Computed values

compound & case & method & remark & result \\
\hline
Si3N4 on the polar faces of Al0.25Ga0.75N & N atom (bonded to 2 Al at 1.83 to 2.02 Å and 2 Ga at 1.90 Å; 4.6 Å from the defect's centre; 1.3 Å into the Al0.25Ga0.75N from the interface at the N face (000-1) of Al0.25Ga0.75N) at an N vacancy (charge 0; spin moment 1 μB; 5.8 Å into the Al0.25Ga0.75N from the interface at the N face (000-1) of Al0.25Ga0.75N) in a stack & PBEsol ΔSCF on HSE06 geometries & atoms' shifts narrowly missed their lab check; one small model of the interface & initial-state part of the N 1s shift (relative to the same atom without the defect) 0.69 eV; final-state (screening) part of the N 1s shift (relative to the same atom without the defect) 0.12 eV \\
hydroxylated α-Al2O3(0001) (15.3 bridging OH/nm²) & N atom (in NH; bonded to H, and to O of the surface; donating an H bond to O) of reacted atomic N (turned into NH (with H from the slab, on O)), coverage 0.73 per nm² & r²SCAN ΔSCF on r²SCAN+rVV10 geometries & not checked against measurements; other products may be lower; about the mean of a spin-split line & initial-state part of the N 1s shift (relative to N bonded to 3 H in gaseous NH3) 0.75 eV \\
Ru(0001) slab with H adatoms in threefold fcc sites at full monolayer coverage & N atom (in C11H24HfN3, which has no bond to the surface; bonded to H, 2 C and Hf) of reacted HfCp(NMe2)3 (turned into C11H24HfN3 (with H from the slab, with no bond to the surface)), coverage 0.99 per nm² & r²SCAN ΔSCF on r²SCAN+rVV10 geometries & not checked against measurements; other products may be lower & initial-state part of the N 1s shift (relative to N bonded to 2 C and Hf in gaseous HfCp(NMe2)3, a mean over 3 such atoms, after adding the adsorbate-free surface's work function) 4.27 eV \\
NiSi(010) (clean surface, Pnma indexing, b = shortest axis) & N atom (bonded to 2 C and Ta; N-C 1.45 Å, N-Ta 1.94 Å; one of 2 alike) of intact adsorbed Ta(NMe2)5, coverage 0.44 per nm² & r²SCAN ΔSCF on r²SCAN+rVV10 geometries & not checked against measurements; the thin slab distorts; the surface is metastable, as it has a lower form; at best metastable, as a reacted form is lower & initial-state part of the N 1s shift (relative to N bonded to 2 C and Ta in gaseous Ta(NMe2)5, a mean over 5 such atoms, after adding the adsorbate-free surface's work function) 2.91 eV \\
hydroxylated monoclinic ZrO2(-111) surface (4.5 bridging OH/nm²) & N atom (in C12H33HfN4; bonded to 2 C and Hf; one of 2 alike) of reacted Hf(NEtMe)4 (turned into C12H33HfN4 (with H from the slab, on O and Zr)), coverage 0.75 per nm² & r²SCAN ΔSCF on r²SCAN+rVV10 geometries & not checked against measurements; other products may be lower & initial-state part of the N 1s shift (relative to N bonded to 2 C and Hf in gaseous Hf(NEtMe)4) 0.38 eV \\